## single CO molecule interacting with a perfect freestanding hexagonal SiO₂ bilayer, in its well within the opening
r2SCAN+rVV10 results
enlargement of the opening, measured as the mean in-plane movement of the guest's nearest neighbours away from it: 0.01 angstrom
maximal single-atom displacement in the host sheet: 0.03 angstrom
net magnetic moment: 0.00 μ_B

## individual Cl₂ molecule on an unsupported graphene monolayer containing a single-ring six-vacancy cluster with 6 N_C substitutions on its rim, in its well within the opening
r2SCAN+rVV10 results
enlargement of the opening, measured as the mean in-plane movement of the guest's nearest neighbours away from it: 0.02 angstrom
maximal single-atom displacement in the host sheet: 0.02 angstrom
net magnetic moment: 0.00 μ_B

## single CO₂ molecule on free-standing 1L h-BN with a triangular N-centred four-atom vacancy whose 6 edge atoms are replaced by O, at the saddle point for passage through the sheet
r2SCAN+rVV10 results
enlargement of the opening, measured as the mean in-plane movement of the guest's nearest neighbours away from it: 0.03 angstrom
maximal single-atom displacement in the host sheet: 0.18 angstrom
sheet deformation energy: 0.05 eV
net magnetic moment: 0.00 μ_B